First-principles data

DFT (PBEsol) gives FeNi3 [Fm-3m, cubic] a magnetization M of 1.09 μB per atom. Experiment gives FeNi3 (Cu3Au type, Pm-3m) a saturation moment per atom of 1.2 μB (ordered, approximate).

RPBE gives beta-FeB (010) (8.8 Å thick film) a magnetization M of 0.68 μB per atom.

DFT (PBE) predicts that TiCrN2 [P4/mmm, tetragonal] has a magnetization M of 0.61 μB per atom.

DFT (r2SCAN) gives ErP [Fm-3m] (remark: not the ground state) a magnetization M of 1.49 μB per atom.

DFT-LDA gives Mn2ZnAl (110) [P4/mmm, tetragonal] (7.7 Å thick film) a magnetization M of 1.29 μB per atom.

DFT (PBE) gives NiCr2Te4 (001) [C2/m, monoclinic] (17.9 Å thick film) a magnetization M of 0.82 μB per atom.

WC predicts that thortveitite-type Mn2P2O7 [C2/m, monoclinic] (remark: not the ground state) has a magnetization M of 0.91 μB per atom.

DFT (PBE) predicts that RuCoCuAl3 (010) [Amm2, orthorhombic] (4.1 Å thick film) has a magnetization M of 0.06 μB per atom.

WC gives CoNiAl2 (110) [P4/mmm, tetragonal] (8.2 Å thick film) a magnetization M of 0.00 μB per atom.

DFT (r2SCAN) gives Mn3Sn (0001) [P63/mmc, hexagonal] (8.6 Å thick film) a magnetization M of 2.56 μB per atom.

rev-vdW-DF2 predicts that a 2D form of NiV2O6 [C2/m, monoclinic] (layer count 1) has a magnetization M of 0.22 μB per atom.

r2SCAN+rVV10 predicts that bcc Fe (001) [Im-3m, cubic] (4.2 Å thick film) has a magnetization M of 2.96 μB per atom.

revTPSS predicts that FeCo6 [R-3, rhombohedral] has a magnetization M of 1.79 μB per atom.

hybrid DFT (HSE06) predicts that a 2D form of CdFeBr4 has a magnetization M of 0.67 μB per atom.

DFT (PBE) predicts that FeNiB2 [Amm2] has a magnetization M of 0.29 μB per atom.

DFT (PBEsol) gives a (111) film of MnPt3 (about 9 Å thick, with Mo for the outermost Mn) a magnetization M of 0.61 μB per atom.

DFT-LDA gives a 2D form of Mn2VSbTe5 [P3m1, trigonal] (layer count 2) a magnetization M of 1.27 μB per atom.

DFT (PBE) predicts that a (110) thin film of Au (ca. 9 Å thick, outermost gold exchanged for nickel) has a magnetization M of 0.20 μB per atom.

DFT (r2SCAN) predicts that Fe3Ge (111) [Pm-3m, cubic] (4.2 Å thick film) has a magnetization M of 2.05 μB per atom.

PBE+D3(BJ) gives a 2D form of tetragonal FeTe [P4/nmm, tetragonal] (layer count 2) a magnetization M of 1.02 μB per atom.

rVV10 predicts that C38-type MnAlGe (100) (5.8 Å thick film) has a magnetization M of 0.71 μB per atom.

DFT-LDA gives the (100) surface of Mn2Sb [P4/nmm] (3.9 Å film) (remark: not the ground state) a magnetization M of 2.20 μB per atom.

SCAN gives VPd3Ni2Si3 [Amm2, orthorhombic] a magnetization M of 0.25 μB per atom.

DFT (PBE) predicts that the (001) surface of CoCu [P2/m] (22.3 Å film) has a magnetization M of 0.80 μB per atom.

DFT (PBE) predicts that Fe2PtPd [Pmmm] has a magnetization M of 1.64 μB per atom.

DFT (PBE) gives Pt3Zn2Ni [C2/m] a magnetization M of 0.11 μB per atom.

PBE+U predicts that a 2D form of CrI2 [Cmc21, orthorhombic] (layer count 4) has a magnetization M of 1.33 μB per atom.

DFT (PBEsol) predicts that the (110) surface of Fe2CoNi [P4/mmm] (6.8 Å film) has a magnetization M of 1.77 μB per atom.

DFT (PBEsol) gives body-centered cubic Ni a magnetization M of 0.52 μB per atom. Measurements on Ni (bcc, Im-3m) find a saturation moment per atom of 0.52 μB (film under 3.5 nm thick on GaAs(001)).

DFT (PBE) gives Fe3Co4Ni [Amm2, orthorhombic] a magnetization M of 1.80 μB per atom.

PBE+D3(BJ) gives a 2D form of VTeSe [P3m1, trigonal] (layer count 3) a magnetization M of 0.26 μB per atom.

DFT (PBEsol) predicts that ordered FeSe0.5Te0.5 (100) [Pmmn, orthorhombic] (7.8 Å thick film) has a magnetization M of 0.58 μB per atom.